First-principles data

ZnAlAsS in Pmn21 was studied in r²SCAN+rVV10, where its volume per atom equals 21 A^3/atom.
CeGa6Pd in P4/mmm was studied in r2SCAN, where its volume per atom equals 19 A^3/atom.
Cu2CdGeTe3S in Cm was studied in r2SCAN, where its volume per atom equals 26 A^3/atom.
CuBC4N4 in F-43m was studied in r2SCAN, where its volume per atom equals 31 A^3/atom.
Within r2SCAN, AgBi5Nb4O18 in Cm is found to have a volume per atom of 14 A^3/atom.
Within PBEsol, La4PdCu3 in Pmm2 is found to have a volume per atom of 24 A^3/atom.
(H3O)2HfF6 in P-1 (no spin) was studied in r²SCAN+rVV10, where its volume per atom equals 10 A^3/atom.
Within r2SCAN, FeMgSn4 in I4/mcm is found to have a volume per atom of 22 A^3/atom.
Bi3InS6 in P21/m was studied in r²SCAN+rVV10, where its volume per atom equals 25 A^3/atom.
Within r²SCAN+rVV10, příbramite (CuSbSe2) is found to have a volume per atom of 24 A^3/atom.
Ba2NiO6Re in Fm-3m was studied in r2SCAN, where its volume per atom equals 13 A^3/atom.
Within r2SCAN, Ce3O2Se3 in I4/mmm is found to have a volume per atom of 23 A^3/atom.